Sc8CN3 in R-3m by phonons alone in r²SCAN, at 300 K → electron λ_mfp (300 K, r2SCAN, any SOC correction applied) 6.2 nm, phonon-limited electrical resistivity at room temperature 26.44 μΩ·cm
Sc6Bi5Te in C2/m by the Boltzmann equation for a metal (on r²SCAN's electron-phonon coupling, with PBEsol's spin-orbit correction) → electron λ_mfp (300 K, r2SCAN, any SOC correction applied) 12.5 nm, intrinsic (phonon-limited) resistivity ρ_e-ph at room temperature (r²SCAN plus SOC correction, if any) 26.06 μΩ·cm, ρ(300 K) for 8 nm × 8 nm wire (r2SCAN, SOC-corrected where applicable) 66.0 μΩ·cm, Drude relaxation time at room temperature 22.5 fs, ρ_max/ρ_min over directions (r2SCAN, SOC-corrected where applicable) 1.05, electrical resistivity due to phonon scattering at room temperature in the direction of highest conductivity (r²SCAN plus any spin-orbit coupling correction) 25.36 μΩ·cm
Nb2CuSi2 in Immm by phonons alone in r²SCAN, at 300 K → electron λ_mfp (300 K, r2SCAN, any SOC correction applied) 6.3 nm, intrinsic (phonon-limited) resistivity ρ_e-ph at room temperature (r²SCAN plus SOC correction, if any) 23.46 μΩ·cm
Ti3TlN in Cmcm by the Boltzmann equation for a metal (on r²SCAN's electron-phonon coupling, with PBEsol's spin-orbit correction) → electron λ_mfp (300 K, r2SCAN, any SOC correction applied) 3.4 nm, intrinsic (phonon-limited) resistivity ρ_e-ph at room temperature (r²SCAN plus SOC correction, if any) 49.42 μΩ·cm, ρ(300 K) for 8 nm × 8 nm wire (r2SCAN, SOC-corrected where applicable) 31.4 μΩ·cm, τ_Drude (300 K, r2SCAN, SOC-corrected where applicable) 10.6 fs, resistivity anisotropy ρ_max/ρ_min 4.49, ρ_ph(300 K) along the most conductive axis 25.59 μΩ·cm
Si2Te3 in P-31m by the Boltzmann equation for a metal (on r²SCAN's electron-phonon coupling, with PBEsol's spin-orbit correction) → electron λ_mfp (300 K, r2SCAN, any SOC correction applied) 5.8 nm, intrinsic (phonon-limited) resistivity ρ_e-ph at room temperature (r²SCAN plus SOC correction, if any) 152.61 μΩ·cm, ρ(300 K) for 8 nm × 8 nm wire (r2SCAN, SOC-corrected where applicable) 169.9 μΩ·cm, τ_Drude (300 K, r2SCAN, SOC-corrected where applicable) 6.4 fs, ρ_max/ρ_min over directions (r2SCAN, SOC-corrected where applicable) 3.25, electrical resistivity due to phonon scattering at room temperature in the direction of highest conductivity (r²SCAN plus any spin-orbit coupling correction) 117.39 μΩ·cm
NaCl-type HoSe by phonons alone in r²SCAN, at 300 K → electron λ_mfp (300 K, r2SCAN, any SOC correction applied) 3.0 nm, intrinsic (phonon-limited) resistivity ρ_e-ph at room temperature (r²SCAN plus SOC correction, if any) 36.14 μΩ·cm
TiWCu in P4/nmm by the Boltzmann equation for a metal (on r²SCAN's electron-phonon coupling, with PBEsol's spin-orbit correction) → electron λ_mfp (300 K, r2SCAN, any SOC correction applied) 9.2 nm, phonon-limited electrical resistivity at room temperature 14.90 μΩ·cm, ρ(300 K) for 8 nm × 8 nm wire (r2SCAN, SOC-corrected where applicable) 25.0 μΩ·cm, τ_Drude (300 K, r2SCAN, SOC-corrected where applicable) 18.0 fs, ρ_max/ρ_min over directions (r2SCAN, SOC-corrected where applicable) 2.07, electrical resistivity due to phonon scattering at room temperature in the direction of highest conductivity (r²SCAN plus any spin-orbit coupling correction) 12.33 μΩ·cm
Rh2NbGa in I4/mmm by phonons alone in r²SCAN, at 300 K → electron λ_mfp (300 K, r2SCAN, any SOC correction applied) 8.4 nm, phonon-limited electrical resistivity at room temperature 32.21 μΩ·cm
Sc4BiS2 in Cmcm by the Boltzmann equation for a metal (on r²SCAN's electron-phonon coupling, with PBEsol's spin-orbit correction) → electron λ_mfp (300 K, r2SCAN, any SOC correction applied) 4.9 nm, intrinsic (phonon-limited) resistivity ρ_e-ph at room temperature (r²SCAN plus SOC correction, if any) 77.89 μΩ·cm, ρ(300 K) for 8 nm × 8 nm wire (r2SCAN, SOC-corrected where applicable) 77.5 μΩ·cm, τ_Drude (300 K, r2SCAN, SOC-corrected where applicable) 14.7 fs, ρ_max/ρ_min over directions (r2SCAN, SOC-corrected where applicable) 1.86, electrical resistivity due to phonon scattering at room temperature in the direction of highest conductivity (r²SCAN plus any spin-orbit coupling correction) 58.97 μΩ·cm
HfZrC in C2/m by the Boltzmann equation for a metal (on r²SCAN's electron-phonon coupling, with PBEsol's spin-orbit correction) → electron λ_mfp (300 K, r2SCAN, any SOC correction applied) 5.1 nm, intrinsic (phonon-limited) resistivity ρ_e-ph at room temperature (r²SCAN plus SOC correction, if any) 32.41 μΩ·cm, ρ(300 K) for 8 nm × 8 nm wire (r2SCAN, SOC-corrected where applicable) 42.5 μΩ·cm, τ_Drude (300 K, r2SCAN, SOC-corrected where applicable) 10.2 fs, resistivity anisotropy ρ_max/ρ_min 1.96, ρ_ph(300 K) along the most conductive axis 26.77 μΩ·cm
Zr4Ir in I4/m by the Boltzmann equation for a metal (on r²SCAN's electron-phonon coupling, with PBEsol's spin-orbit correction) → electron λ_mfp (300 K, r2SCAN, any SOC correction applied) 2.0 nm, intrinsic (phonon-limited) resistivity ρ_e-ph at room temperature (r²SCAN plus SOC correction, if any) 65.46 μΩ·cm, ρ(300 K) for 8 nm × 8 nm wire (r2SCAN, SOC-corrected where applicable) 52.2 μΩ·cm, τ_Drude (300 K, r2SCAN, SOC-corrected where applicable) 4.6 fs, resistivity anisotropy ρ_max/ρ_min 1.93, ρ_ph(300 K) along the most conductive axis 44.47 μΩ·cm
SrAg2 in Imma by phonons alone in r²SCAN, at 300 K → electron λ_mfp (300 K, r2SCAN, any SOC correction applied) 19.2 nm, intrinsic (phonon-limited) resistivity ρ_e-ph at room temperature (r²SCAN plus SOC correction, if any) 10.16 μΩ·cm